Calculated properties

* bare W(110) surface, reaction Zr(NMe2)4 → C8H23N4Zr* + H* (by C-H scission; Zr(NMe2)4 = tetrakis(dimethylamido)zirconium) at a full inhibitor layer of acetylacetone (enol) (bound by Hacac → C5H7O2* + ½ H2; 2.7 per nm²), less one molecule per cell,, 10 Pa gas pressure, 1.48 nm² cell: transition-state theory on r²SCAN+rVV10 (remark: not checked against measurements; assumes that the H is carried off; with estimated vibrations) log10(r_net / s⁻¹) per site at 150 °C, competing reactions neglected 1.7, log10(r_net / s⁻¹) per site at 250 °C, competing reactions neglected 0.0, log10(r_net / s⁻¹) per site at 350 °C, competing reactions neglected -1.1
* bare Ru(0001) surface, reaction RuCpEt(CO)2 → C9H9O2Ru* + H* (by C-H scission; RuCpEt(CO)2 = dicarbonyl(cyclopentadienyl)(ethyl)ruthenium) at a full inhibitor layer of acetic acid (bound by AcOH → C2H3O2* + ½ H2; 7.6 per nm²), 10 Pa gas pressure, 1.57 nm² cell: transition-state theory on r²SCAN+rVV10 (remark: not checked against measurements; from a constrained structure, not a true saddle; the final products' energy is unknown; the inhibitors move aside, over an unknown barrier; with estimated vibrations) log10(r_net / s⁻¹) per site at 150 °C, competing reactions neglected -38.9, log10(r_net / s⁻¹) per site at 250 °C, competing reactions neglected -32.0, log10(r_net / s⁻¹) per site at 350 °C, competing reactions neglected -27.3
* amorphous TiO2 with 4.1 OH per nm², reaction [C4H9S]* + MoO2Cl2 → Cl* + [C4H9S]MoO2Cl at a full inhibitor layer of butanethiol (bound by BuSH + OH* → C4H9S* + H2O; 2.7 per nm²), 1.46 nm² cell, gas at 10 Pa: transition-state theory on HSE06-D3(BJ)//r²SCAN+rVV10 (remark: not checked against measurements; in the adsorbed product the ligand only bridges to the surface; no saddle was found; one patch of a glass that a learned potential made; the products lie above the transition state; with estimated vibrations) log10(r_net / s⁻¹) per site at 250 °C, competing reactions neglected 3.2, log10(r_net / s⁻¹) per site at 400 °C, competing reactions neglected 3.9, log10(r_net / s⁻¹) per site at 550 °C, competing reactions neglected 4.0
* amorphous SiO₂ film surface with an areal OH density of 4.1/nm², reaction [C4H7O2]* + MoCl5 → Cl* + [C4H7O2]MoCl4 at a full inhibitor layer of butanoic acid (bound by nPrCOOH + OH* → C4H7O2* + H2O; 3.4 per nm²), 10 Pa gas pressure, 1.45 nm² cell: transition-state theory on rev-vdW-DF2//r²SCAN+rVV10 (remark: not checked against measurements; an unconfirmed saddle; one patch of a glass that a learned potential made; the separated products may be too high; the slab has a lower form; with estimated vibrations) log10(r_net / s⁻¹) per site at 250 °C, competing reactions neglected -8.8, log10(r_net / s⁻¹) per site at 400 °C, competing reactions neglected -7.0, log10(r_net / s⁻¹) per site at 550 °C, competing reactions neglected -5.8
* clean TiN(100) surface, reaction [C4H7O]* + HfCl4 → Cl* + [C4H7O]HfCl3* at a full inhibitor layer of butanal (bound by butanal → C4H7O* + ½ H2; 5.6 per nm²), 10 Pa gas pressure, 1.78 nm² cell: transition-state theory on optB88-vdW//r²SCAN+rVV10 (remark: not checked against measurements; from a constrained structure, not a true saddle; in the adsorbed product the ligand only bridges to the surface; the product can fall back, so it assumes a further step that takes 1 s; with estimated vibrations) log10(r_net / s⁻¹) per site at 150 °C, competing reactions neglected -14.5, log10(r_net / s⁻¹) per site at 250 °C, competing reactions neglected -14.2, log10(r_net / s⁻¹) per site at 350 °C, competing reactions neglected -14.0
* non-crystalline Si₃N₄ with 4.3 surface NH₂ and 4.3 surface NH per square nanometer, reaction [C2H3O2]* + Mo(NtBu)2(NMe2)2 → NMe2* + [C2H3O2]Mo(NtBu)2(NMe2) (Mo(NtBu)2(NMe2)2 = bis(tert-butylimido)bis(dimethylamido)molybdenum) at a full inhibitor layer of acetic acid (bound by AcOH + NH2* → C2H3O2* + NH3; 4.3 per nm²), less one molecule per cell,, 10 Pa gas pressure, 1.16 nm² cell: transition-state theory on optB88-vdW//r²SCAN+rVV10 (remark: not checked against measurements; an unconfirmed saddle; its edge-sharing tetrahedra may be unusually reactive; one patch of a glass that a learned potential made; the slab has a lower form; with estimated vibrations) log10(r_net / s⁻¹) per site at 150 °C, competing reactions neglected -21.0, log10(r_net / s⁻¹) per site at 250 °C, competing reactions neglected -18.3, log10(r_net / s⁻¹) per site at 350 °C, competing reactions neglected -16.4
* amorphous HfO2 with 6.7 OH per nm², reaction Ru(tmm)(CO)3 → Ru(tmm)(CO)2* + CO (Ru(tmm)(CO)3 = tricarbonyl(trimethylenemethane)ruthenium) at a full inhibitor layer of acetic acid (bound by AcOH + OH* → C2H3O2* + H2O; 6.7 per nm²), 1.19 nm² cell, gas at 10 Pa: transition-state theory on rev-vdW-DF2//r²SCAN+rVV10 (remark: not checked against measurements; a structure isn't fully relaxed; a surface atom is drawn up, over an unknown barrier; from a constrained structure, not a true saddle; one patch of a glass that a learned potential made; other bonds change too; the final products' energy is unknown; with estimated vibrations) log10(r_net / s⁻¹) per site at 150 °C, competing reactions neglected -47.7, log10(r_net / s⁻¹) per site at 250 °C, competing reactions neglected -38.7, log10(r_net / s⁻¹) per site at 350 °C, competing reactions neglected -32.5
* bare Cu(111) surface, reaction AlMe2(OiPr) → AlMe(OiPr)* + Me* (AlMe2(OiPr) = isopropoxodimethylaluminium) at a full inhibitor layer of butanethiol (bound by BuSH → C4H9S* + ½ H2; 6.1 per nm²), 10 Pa gas pressure, 1.48 nm² cell: transition-state theory on optB88-vdW//r²SCAN+rVV10 (remark: not checked against measurements; from a constrained structure, not a true saddle; the final products' energy is unknown; the inhibitors move aside, over an unknown barrier; with estimated vibrations) log10(r_net / s⁻¹) per site at 150 °C, competing reactions neglected -53.3, log10(r_net / s⁻¹) per site at 250 °C, competing reactions neglected -43.4, log10(r_net / s⁻¹) per site at 350 °C, competing reactions neglected -36.7